* amorphous Ga-Zn mixed oxide with a molar Ga-to-Zn ratio of 1:1, Ga atom (neighbours O at 1.81, 1.82 and 1.88 Å; H at 1.60 Å; nearest metal Ga at 3.14 Å; 1.6 Å from the defect) at interstitial H (charge -1; as H on metal; nearest metals Ga at 1.6 Å, Zn at 1.7 Å, Zn at 2.7 Å, Ga at 2.7 Å and Ga at 3.2 Å): r2SCAN ΔSCF (remark: not checked against measurements; a learned potential made the glass; usually not the lowest form at this charge; includes a lasting rearrangement of the glass; without the cell's charged background, about 0.2 eV higher per unit of positive charge) core-level Ga 2p binding-energy shift (relative to its element's mean in the defect-free film) 0.18 eV
* bixbyite In2O3 (Ia-3), Ga on In's site next to W on In's site, charge +3, on the In site with 6 O at 2.13 to 2.23 Å, atom: Ga with 5 O at 1.89 to 2.07 Å, part of the defect: PBEsol ΔSCF on r2SCAN geometries (remark: such values missed their lab check, which had only other elements) core-level Ga 2p binding-energy shift (relative to Ga on In's site at charge 0) 1.09 eV
* amorphous Ga-Zn mixed oxide with a molar Ga-to-Zn ratio of 2:1, Ga atom (with a share of the trapped electrons; neighbours O at 1.85, 1.88 and 1.90 Å; nearest metal Zn at 2.49 Å; 4.39 Å from the defect) at interstitial H (charge -1; as a hydroxyl; nearest metals Ga at 2.3 Å, Zn at 2.4 Å, Ga at 2.5 Å, Ga at 2.5 Å and Zn at 2.7 Å): r2SCAN ΔSCF (remark: not checked against measurements; a learned potential made the glass; metals trap two of the electrons; includes a lasting rearrangement of the glass; without the cell's charged background, about 0.2 eV higher per unit of positive charge) core-level Ga 2p binding-energy shift (relative to its element's mean in the defect-free film) -0.47 eV
* amorphous In-Ga mixed oxide with a molar In-to-Ga ratio of 1:5, Ga atom (with a share of the trapped electrons; neighbours O at 1.96, 2.01, 2.02 and 2.11 Å; nearest metal Ga at 2.45 Å; 3.15 Å from the defect) at interstitial H (charge -1; as a hydroxyl; nearest metals Ga at 2.3 Å, Ga at 2.8 Å, Ga at 2.8 Å, Ga at 2.8 Å and Ga at 3.2 Å): HSE06 ΔSCF on r2SCAN geometries (remark: not checked against measurements; a learned potential made the glass; the structure isn't a minimum in HSE06; metals trap two of the electrons, and in HSE06 such forms are almost never as stable as charge +1; without the cell's charged background, about 0.2 eV higher per unit of positive charge) core-level Ga 2p binding-energy shift (relative to its element's mean in the defect-free film) -0.65 eV
* GaP, Ga-on-P antisite, charge -2, atom: Ga with 4 Ga at 2.33 Å, part of the defect: PBEsol ΔSCF on r2SCAN geometries (remark: such values missed their lab check, which had only other elements; one k-point can split like atoms by about 0.3 eV) core-level Ga 2p binding-energy shift (relative to the perfect crystal) -2.34 eV
* non-crystalline In–Ga–Zn oxide with [In]:[Ga]:[Zn] = 1:4:1, Ga atom (neighbours O at 1.78, 1.86 and 1.89 Å; H at 1.53 Å; nearest metal Zn at 3.21 Å; 1.53 Å from the defect) at an O vacancy holding one H (charge -1; as H on metal; the missing O was bonded to 3 Ga; nearest metals Ga at 1.6 Å, Ga at 1.7 Å, Ga at 2.1 Å, Ga at 3.4 Å and Ga at 3.5 Å): r2SCAN ΔSCF (remark: not checked against measurements; a learned potential made the glass; metals trap two of the electrons, and in HSE06 such forms are almost never as stable as charge +1; without the cell's charged background, about 0.2 eV higher per unit of positive charge) core-level Ga 2p binding-energy shift (relative to its element's mean in the defect-free film) -0.51 eV
* amorphous In-Ga-Zn oxide (In:Ga:Zn = 2:1:3), Ga atom (neighbours O at 1.90, 1.91, 1.92, 1.98 and 2.14 Å; nearest metal Zn at 2.78 Å), defect-free, quenched sample 7: HSE06 ΔSCF on r2SCAN geometries (remark: not checked against measurements; a learned potential made the glass) core-level Ga 2p binding-energy shift (relative to its element's mean in the defect-free film) 0.14 eV
* SiO$_{2}$/GaN stack with interfaces on the polar GaN faces, Ga atom (bonded to 3 N at 2.01 to 2.04 Å and 1 Si at 2.48 Å; 1.8 Å from the defect's centre; 0.5 Å into the GaN from the interface at the Ga face (0001) of GaN) at an O vacancy (charge 0; 0.7 Å into the amorphous SiO2 from the interface at the Ga face (0001) of GaN) in a stack: r2SCAN ΔSCF on HSE06 geometries (remark: atoms' shifts narrowly missed their lab check; one small model of the interface) core-level Ga 2p binding-energy shift (relative to the same atom without the defect) -0.86 eV
* non-crystalline In–Ga–Zn oxide with [In]:[Ga]:[Zn] = 3:2:1, Ga atom (neighbours O at 1.81, 1.85, 1.98 and 2.30 Å; H at 1.66 Å; nearest metal In at 3.26 Å; 1.66 Å from the defect) at an O vacancy holding one H (charge -1; as H on metal; the missing O was bonded to 2 In, 1 Ga and 1 Zn; nearest metals Zn at 1.8 Å, Ga at 2.0 Å, In at 2.2 Å, In at 2.6 Å and In at 3.3 Å): LAK ΔSCF on r2SCAN geometries (remark: not checked against measurements; a learned potential made the glass; it may ionize in a larger cell; metals trap two of the electrons, and in HSE06 such forms are almost never as stable as charge +1; includes a lasting rearrangement of the glass; without the cell's charged background, about 0.2 eV higher per unit of positive charge) core-level Ga 2p binding-energy shift (relative to its element's mean in the defect-free film) 0.20 eV
* 4H-SiC, complex formed by vanadium substituting for Si and Ga substituting for Si, 4H polytype, charge 0, on the Si site with 4 C at 1.89 to 1.90 Å and the Si site with 4 C at 1.88 to 1.89 Å, atom: Ga with 4 C at 1.98 to 2.05 Å, part of the defect: r2SCAN ΔSCF (remark: such values missed their lab check, which had only other elements) core-level Ga 2p binding-energy shift (relative to Ga on Si's site at charge -1) 0.59 eV, initial-state part of the Ga 2p shift (relative to Ga on Si's site at charge -1) 0.64 eV, final-state (screening) part of the Ga 2p shift (relative to Ga on Si's site at charge -1) -0.05 eV
* amorphous Ga2O3, Ga atom (with a share of the trapped electrons; neighbours O at 1.88, 1.90 and 1.94 Å; nearest metal Ga at 2.37 Å; 1.02 Å from the defect) at an O vacancy with one H 3.0 Å away (charge -1; as H on metal; the missing O was bonded to 3 Ga; the metals nearest to the vacant site are Ga at 1.0 Å, Ga at 1.8 Å, Ga at 2.5 Å, Ga at 3.0 Å and Ga at 3.2 Å): HSE06 ΔSCF on r2SCAN geometries (remark: not checked against measurements; a learned potential made the glass; metals trap two of the electrons; includes a lasting rearrangement of the glass; without the cell's charged background, about 0.2 eV higher per unit of positive charge) core-level Ga 2p binding-energy shift (relative to its element's mean in the defect-free film) -0.53 eV
* GaN, complex formed by S substituting for N and Cd substituting for Ga, charge 0, atom: Ga with 3 N at 1.91 to 1.92 Å and 1 S at 2.22 Å, 2.2 Å from the defect: HSE06 ΔSCF on r2SCAN geometries (remark: such values missed their lab check, which had only other elements) core-level Ga 2p binding-energy shift (relative to the perfect crystal) 0.35 eV